Calculated properties

When the reaction SiH3Cl* → SiH2Cl* + H* on Si-terminated tetragonal MoSi2(112) precovered with 3.6 (Cp) per nm² (A = 1.65 nm²) is calculated with harmonic transition-state theory on optB88-vdW//rev-vdW-DF2 (remark: the same calculation in rev-vdW-DF2 missed its lab check on clean surfaces' barriers; the layer rearranges into a higher form than its reference, and a lower one may exist; the search may have missed a lower arrangement of the layer), the lg(k_fwd/s⁻¹) at 200 °C is 1.9, the lg(k_fwd/s⁻¹) at 300 °C is 3.6, the lg(k_fwd/s⁻¹) at 400 °C is 4.8, the lg(k_rev/s⁻¹) at 300 °C, site-normalised, unit coverages is 5.1 and the base-10 logarithm of the reaction probability per incident gas molecule at 300 °C, if not blocked by the layer is -8.8.